DFT results

According to vdW-DF2, Sn₂ZnTm (#129) has a density of states within about 0.2 eV of the Fermi level of 1.670 states/eV per atom, a spin polarisation near the Fermi level of -71.76 % and a largest spin moment on one atom of 1.282 μB. According to DFT-r2SCAN, the (11-20) surface of Ir3Co4 (R-3m) (5.2 Å film) has a mean distance to the nearest neighbour of 2.391 Å, a distance between the film's outermost nuclei of 3.764 Å and a shortest distance between two atoms of 2.316 Å. According to r²SCAN+D3(BJ), a sheet of Hf3S2Se2Te2 (C2) (1 layer) has an energy of formation of -1.4 eV/atom. At the DFT-r2SCAN level, MoZrN₂ (#187) shows a lattice constant a of 3.639 Å and a lattice constant c of 4.470 Å. According to MEAM (force field), CuPt₄ (#87) has an elastic constant C44 of 71.77 GPa, a Poisson's ratio (Hill average) of 0.396, a longitudinal speed of sound in a polycrystal of 4.085 km/s, a transverse speed of sound in a polycrystal of 1.693 km/s and an elastic Debye temperature of 233.6 K. At the DFT-r2SCAN level, a neutral bismuth-on-tin antisite defect in BiSnFe₂O₆ (#146) (cell size N_atoms = 40) (remark: not the ground state; doubtful: the run may have ended in a false, metastable or unconverged electronic or spin state) shows a density of states within about 0.4 eV of the Fermi level of 0.307 states/eV per atom. At the SOGGA level, MnBaP₂S₈ (#147) shows a largest spin moment on one atom of 2.793 μB. At the PET-MAD-S 1.6 (machine-learned potential) level, Mg2Cd2HgTe5 (Imm2) (remark: without LO-TO splitting) shows a top optical phonon of 257 cm-1. According to optB88-vdW, a thin film exposing the (100) face of Ag₃Au₄Pd (thickness ≈ 10 Å, indexed as {110} in the underlying tetragonal cell, Li substituted for the outermost Ag) has a density of states within about 0.2 eV of the Fermi level of 0.297 states/eV per atom. At the DFT-HSE06 level, Cr₂CoSe₄(1 1 0) surface (#12) (thickness t = 6.8 Å) (remark: doubtful: it includes the strain energy of another functional's geometry) shows a surface energy of 0.7 J/m2. According to B3LYP, arsenic incorporated on the selenium sublattice in ZrLi₂Cs₂Se₄ (#21) (1-in-16 replacement) has a calculated widest gap near the Fermi level of 1.828 eV, a calculated gap between filled and empty levels of 1.742 eV, a net spin moment of the cell of 1 μB and a largest spin moment on one atom of 0.444 μB. According to rVV10, a nanosheet of TiHfS₄ (#12) (2-layer stack) (remark: doubtful: the cells may differ in a second way, such as a distortion that only some of them made, so their differences needn't come from the stated change) has an electron affinity of 5.8 eV. According to DFT-HSE06, BiTi₂Hf₂Sb (#107) has a calculated band gap of 0.0 eV. According to DFT-PBEsol, Rh₂CrTe₄(1 1 0) surface (#12) (thickness t = 7.5 Å) has a work function of 4.8 eV. According to HISS, germanium incorporated on the arsenic sublattice in Ba₂As (#62) (1-in-8 replacement) has a density of states within about 0.4 eV of the Fermi level of 0.583 states/eV per atom. At the DFT-r2SCAN level, In₂Ti (#65) shows a lattice constant a of 4.261 Å, a lattice constant b of 13.12 Å, a lattice constant c of 4.342 Å, a density of 7.592 g/cm³, a mean distance to the nearest neighbour of 2.945 Å and a shortest distance between two atoms of 2.881 Å.